Calculated properties

HSE06 predicts that In2GeI8 (space group C2/m) has a computed band gap of 2.28 eV. diffusion Monte Carlo on cohesion (with LDA's fixed nodes) predicts that MgAl$_2$S$_4$ (space group Pnma) has a cohesive energy E$_{coh}$ from diffusion quantum Monte Carlo of 4.34 eV per atom. DD-r2SCANH predicts that MgAl$_2$O$_4$ (space group Cmcm) has an E$_g$^dir − E$_g$ (DD-r2SCANH) of 0.00 eV. AMSET (on r2SCAN's bands) predicts that Ag$_2$BeSiTe$_4$ (space group I-4) (light: lamp, lifetime: 1, gap: G0W0, bands: semilocal) has an electron drift mobility in the PV cell of 218.8 cm²/(V s) and a μ$_p$ in the cell of 194.8 cm²/(V s).